At the Tersoff (force field) level, Si7C (P-43m) (-4.5% biaxial strain in the (001) plane) shows a strain energy of 40.98 meV/atom and an average in-plane stress (σxx + σyy)/2 (tensile > 0) of -8.795 GPa. At the PET-OMat-S (machine-learned potential) level, the lithium tantalum niobium oxide Li2TaNbO6 (Amm2) ((100) biaxial strain, ε = -1.5%) shows a strain energy of 2.273 meV/atom and an average in-plane stress (σxx + σyy)/2 (tensile > 0) of -1.749 GPa. At the BLYP level, the platinum palladium silicide PtPdSi (F-43m) ((001) biaxial strain, ε = +1.5%) (remark: doubtful) shows a strain energy of 1.643 meV/atom. According to PET-OMAD-S (machine-learned potential), intermetallic GaHg (P2_13) (+2% strain along the [001] axis, no transverse cell relaxation) has a strain energy of -1.631 meV/atom and an axial stress under uniaxial loading (tensile positive) of 0.113 GPa. At the GGA-PBEsol level, cubic CaF2 ((001) biaxial strain, ε = -1.2%) shows a strain energy of 2.376 meV/atom and an average in-plane stress (σxx + σyy)/2 (tensile > 0) of -2.347 GPa. At the PET-OMat-S (machine-learned potential) level, intermetallic HfAl (P-6m2) (-2% [1-100] uniaxial strain) shows a strain energy of 2.156 meV/atom and an axial stress under uniaxial loading (tensile positive) of -1.790 GPa. At the SevenNet-0 (machine-learned potential) level, intermetallic LiAg3 (I4/mmm) ((001) biaxial strain, ε = +1.5%) shows a strain energy of 0.929 meV/atom and an average in-plane stress (σxx + σyy)/2 (tensile > 0) of 0.523 GPa. At the PET-MAD-S 1.6 (machine-learned potential) level, Ag2AlInTe4 (I-4) (+0.8% biaxial strain in the (001) plane) shows a strain energy of 0.511 meV/atom and an average in-plane stress (σxx + σyy)/2 (tensile > 0) of 0.318 GPa. According to rigid-ion Morse (force field), the magnesium zinc oxide MgZn5O6 (R3) ((0001) biaxial strain, ε = -2%) has a strain energy of 5.603 meV/atom and an average in-plane stress (σxx + σyy)/2 (tensile > 0) of -3.967 GPa. According to PBE+D3(BJ), Hf3ZrSe8 (C2/m) (-2% biaxial strain in the (100) plane) has a strain energy of 8.540 meV/atom and an average in-plane stress (σxx + σyy)/2 (tensile > 0) of -2.715 GPa. According to PET-MAD-S 1.6 (machine-learned potential), HfZrO4 (Pc) (-1.5% biaxial strain in the (001) plane) has a strain energy of 7.591 meV/atom and an average in-plane stress (σxx + σyy)/2 (tensile > 0) of -7.375 GPa. According to Vashishta (force field), beta-quartz SiO2 ((10-10) biaxial strain, ε = -1.5%) has a strain energy of 1.860 meV/atom and an average in-plane stress (σxx + σyy)/2 (tensile > 0) of -1.522 GPa. According to GGA-PBE, In6P5As (C222) ((001) biaxial strain, ε = -1.6%) has a strain energy of 3.676 meV/atom and an average in-plane stress (σxx + σyy)/2 (tensile > 0) of -1.383 GPa. According to PET-MAD-S 1.6+D3(BJ) (machine-learned potential), TiSi2O6 (C222) (ε_biax = +2.4% in the (100) plane, all other strains zero) has a strain energy of 12.79 meV/atom and an average in-plane stress (σxx + σyy)/2 (tensile > 0) of 5.420 GPa. At the PET-OMat-S (machine-learned potential) level, intermetallic PdHg2Zn (Pmm2) ((001) biaxial strain, ε = +1.5%) shows a strain energy of 1.423 meV/atom and an average in-plane stress (σxx + σyy)/2 (tensile > 0) of 0.785 GPa. At the PET-MAD-S 1.6 (machine-learned potential) level, the tungsten titanium vanadium carbide WTi2V2C5 (R3m) ((0001) biaxial strain, ε = +0.8%) shows a strain energy of 1.782 meV/atom and an average in-plane stress (σxx + σyy)/2 (tensile > 0) of 3.680 GPa. At the SevenNet-0 (machine-learned potential) level, Ag2InN2I (I-4m2) ((001) biaxial strain, ε = +1.5%) shows a strain energy of 3.064 meV/atom and an average in-plane stress (σxx + σyy)/2 (tensile > 0) of 1.763 GPa. According to MACE-MPA-0 (machine-learned potential), the tungsten molybdenum nitride WMoN2 (Imm2) (+0.5% [010] uniaxial strain) has a strain energy of 0.643 meV/atom and an axial stress under uniaxial loading (tensile positive) of 4.143 GPa. At the PET-OMat-S (machine-learned potential) level, ferroelectric LiTaO3 ((0001) biaxial strain, ε = +3.6%) shows a strain energy of 16.87 meV/atom and an average in-plane stress (σxx + σyy)/2 (tensile > 0) of 6.522 GPa. According to optB88-vdW, TiAsCl (P3m1) ((0001) biaxial strain, ε = +3%) has a strain energy of 13.46 meV/atom and an average in-plane stress (σxx + σyy)/2 (tensile > 0) of 3.115 GPa. According to revTPSS, Na2HCl (R-3m) ((0001) biaxial strain, ε = +3%) has a strain energy of 4.309 meV/atom and an average in-plane stress (σxx + σyy)/2 (tensile > 0) of 1.317 GPa. At the r2SCAN meta-GGA level, Si5C4Ge (Imm2) ((001) biaxial strain, ε = -1.5%) (remark: doubtful) shows a strain energy of 6.061 meV/atom. According to r2SCAN meta-GGA, hcp Ag (P63/mmc) (-1.2% biaxial strain in the (0001) plane) (remark: doubtful) has a strain energy of 3.002 meV/atom. At the GGA-PBEsol level, Ga3Al2As4Sb (R3m) ((0001) biaxial strain, ε = +1.6%) shows a strain energy of 5.144 meV/atom and an average in-plane stress (σxx + σyy)/2 (tensile > 0) of 2.159 GPa.